Simulation summary

crystal; symmetry; case; functional; remark; result
K2TiSnO6; P4mm; Pb substituting for Sn, 1 in 4; LDA; -; "density of electronic states g(E) within roughly 0.4 eV on either side of the Fermi level 0.949 states/eV per atom; net spin magnetic moment per cell 0.098 Bohr magnetons; highest spin moment of any atom 0.012 Bohr magnetons"
Ba3YSb3; No. 15; V_Sb (q = 0) center (next to 6 Ba and 1 Y), 28-atom simulation cell, with respect to the elemental phases; PET-MAD-S 1.6 (machine-learned potential); -; formation energy E_f 3.60 eV
La4PdNi; No. 124; La_i (q = 0) center, 24-atom simulation cell, with respect to the elemental phases; GGA-PBEsol; -; formation energy E_f 1.12 eV
Ba4Si5Ge3; R3; -; GGA-PBEsol; -; formation enthalpy -0.45 eV atom⁻¹
15R-SiC; -; Cr_Si center (site 5 of 5), site fraction 1/35; r²SCAN+rVV10; -; "net spin magnetic moment per cell 2 Bohr magnetons; highest spin moment of any atom 1.820 Bohr magnetons"
NpAl4(100) slab; No. 74; 6.6 Å slab; SOGGA; "not the ground state; doubtful"; work function Φ 3.69 eV
InAl3B2P6; No. 156; -; B3PW91; -; "computed largest eigenvalue gap in the neighborhood of the Fermi level 0.777 eV; computed occupied-unoccupied gap 0.777 eV"
SrRhIrGe2; No. 119; V_Rh (q = 0) center, simulation box of 25 atoms; GGA-PBEsol; -; density of electronic states g(E) within roughly 0.4 eV on either side of the Fermi level 0.354 states/eV per atom